PBEsol+D3(BJ) gives InAlP2 in P-4m2, #115 (uniaxial strain ∥ [001]: -1%) a volume of 22.5 Å³ per atom.
DFT-PBEsol gives GeSi5N8 in Pm, #6 (uniaxial strain ∥ [010]: +1%) a volume of 10.8 Å³ per atom.